RPBE//r2SCAN+rVV10 gives the reaction O-GaEt2* + NH2 → O-GaEt(CH2CH2)* + NH3 (hydrogen abstraction by a radical; following O-H* + GaEt3 → O-GaEt2* + C2H6; the grafted Ga is bonded to one O and one OH of the surface) on OH-terminated α-cristobalite SiO₂(101) with 4.9 OH nm⁻² as single silanols (cell area 1.63 nm²) (remark: not checked against measurements; no other adsorption site was searched) an adsorption energy E_ads of the reactant (negative = exothermic) of -0.23 eV.